formula & case & functional & remark & apparent activation energy relative to the gas-phase reactant [eV] \\
\hline
CH$_{3}$OH* dissociation to CH$_{3}$O* and H* on the Ru(0001) surface at a Cp precoverage of 1.9 nm⁻² & slab cell with a surface area of 1.59 nm² & rev-vdW-DF2 & this method missed its lab check on clean surfaces' barriers; any barrier to entering the layer is left out & -0.11 \\
the reaction Rh(acac)(CO)2* → Rh(CH3C(O)CHC(CH2)O)(CO)2* + H* on Rh(111) precovered with 11.4 Al per nm² & 1.57 nm² cell, acac: acetylacetonate & r2SCAN+rVV10//rev-vdW-DF2 & the same calculation in rev-vdW-DF2 missed its lab check on clean surfaces' barriers; the layer has a lower arrangement that the search missed; the surface itself rearranges; the search may have missed a lower arrangement of the layer; the slab's lower magnetic state isn't used; further bonds break past the saddle & -3.31 \\